DFT results

* amorphous form of InGaZnO₄, O atom (neighbours Zn at 2.09 Å (which has 5 O), Ga at 2.11 Å (5 O), In at 2.14 Å (5 O), In at 2.18 Å (5 O)), non-defective cell, melt-quench realization 2, spectrum broadened by 1 eV, photon energies calibrated using the experimental ZnO peak: r2SCAN with half a core hole (remark: not checked against measurements; a learned potential made the glass) O K-edge absorption cross section at the 1st of 5 peaks 0.99 Mb, oxygen K-edge photoabsorption cross section at peak 2 of 5 0.92 Mb, O K-edge absorption cross section at the 3rd of 5 peaks 0.96 Mb, oxygen K-edge X-ray absorption cross section at peak 4 of 5 0.89 Mb, oxygen K-edge X-ray absorption cross section at peak 5 of 5 0.54 Mb